First-principles data

| crystal | space group | theory | result |
|---|---|---|---|
| Fe2TiV3(PO4)6 | #1 | r²SCAN+U shifted to the HSE06 gap | static refractive index n(0) 1.91; ε∞ 3.66; index of refraction at 589 nm 1.58; Δn (long-wavelength limit) 0.172; Δn at 589 nm 0.455; energy at which direct absorption first reaches 1 per micrometre 1.55 eV |
| Ca2NF | #160 | r2SCAN | ab-plane hole mass 4.9 m₀ |